First-principles data

| Compound | Case | Theory | Remark | Result |
|---|---|---|---|---|
| solid Ho(bipy)(hfac)3 | molecular solid, space group P21/c, 8 f.u. per primitive cell, ordered approximation to the disordered crystal | r2SCAN-D4//rev-vdW-DF2 | the same calculation in rev-vdW-DF2 missed its lab check on differences between like compounds | E$_{sub}$ (no ZPE or thermal corrections) 158.6 kJ/mol; subl. enthalpy (298 K, ΔE$_{static}$ − 2RT approximation) 153.7 kJ/mol; D4 dispersion contribution to the static sublimation energy 104.0 kJ/mol |
| Mn(C$_{9}$H$_{9}$S)(CO)$_{3}$(cr) | molecular solid crystallizing in P21/m, primitive cell containing 2 formula units | rev-vdW-DF2 | this method missed its lab check on differences between like compounds; this functional's sublimation energies depend on the pseudopotentials | E$_{sub}$ (no ZPE or thermal corrections) 110.7 kJ/mol; ΔH$_{sub}$(298 K) 105.4 kJ/mol; static sublimation energy without molecular relaxation 111.6 kJ/mol; conformational energy change from the in-crystal to the relaxed gas-phase geometry -1.0 kJ/mol |
| solid Na(C10H20O5)(hfac) (C10H20O5 has SMILES C1COCCOCCOCCOCCO1) | molecular solid, space group P$\bar{1}$, 2 f.u. per primitive cell, ordered approximation to the disordered crystal | rev-vdW-DF2 | this method missed its lab check on differences between like compounds; this functional's sublimation energies depend on the pseudopotentials | E$_{sub}$ (no ZPE or thermal corrections) 151.4 kJ/mol; ΔH$_{sub}$(298 K) 144.9 kJ/mol; static sublimation energy without molecular relaxation 162.7 kJ/mol; conformational energy change from the in-crystal to the relaxed gas-phase geometry -11.3 kJ/mol |
| solid Mn(C7H11)(CO)3 (C7H11 has SMILES C=C(C)[CH-]C(=C)C) | molecular crystal, space group P21/m, 2 formula units per primitive cell | rev-vdW-DF2 | this method missed its lab check on differences between like compounds; this functional's sublimation energies depend on the pseudopotentials | E$_{sub}$ (no ZPE or thermal corrections) 90.9 kJ/mol; ΔH$_{sub}$(298 K) 85.9 kJ/mol; static sublimation energy without molecular relaxation 91.8 kJ/mol; conformational energy change from the in-crystal to the relaxed gas-phase geometry -0.9 kJ/mol |